Simulation summary

With DSH, we obtain for InSbF6 (R-3) (on the lattice of InAsF6) a calculated smallest direct gap of 6.226 eV.